Calculated properties

bare a-Al2O3, etch step *AlCl2 + HCl(g) → *AlCl2-Cl + H (on 1 O) (HCl splitting its H-Cl bond; once the site has reacted with 2 HCl), at a site with one Al that starts bonded to O at 1.84, O at 1.87, O at 1.90, Cl at 2.12 and Cl at 2.39 Å, 1.11 nm² cell by transition-state theory on HSE06-D3(BJ)//r2SCAN+rVV10 (remark: not checked against measurements; a barrierless path may exist; a higher saddle may lie on the way; a lower path may exist; one patch of a glass that a learned potential made) -> log10 of the forward rate per vacant site (s⁻¹) from the gas at a reactant partial pressure of 1 Torr and 250 °C 2.7, log10 of the forward rate per vacant site (s⁻¹) from the gas at a reactant partial pressure of 1 Torr and 600 °C 2.5, log10 of the forward rate constant (s⁻¹) at 25 °C, starting from the adsorbed reactant 1.4, log10 of the forward rate constant (s⁻¹) at 250 °C, starting from the adsorbed reactant 6.1, log10 of the forward rate constant (s⁻¹) at 600 °C, starting from the adsorbed reactant 8.6
an O vacancy near the interface of amorphous La2O3 on amorphous SiO2, 2.4 Å into the amorphous La2O3 from interface 1, at a site bonded to 3 La by TASK (remark: one site in one model; the glass itself may hold the carrier; the same calculation in HSE06 missed its lab check) -> Fermi level above the amorphous La2O3 VBM at which charge states 0 and -1 have equal formation energy 3.92 eV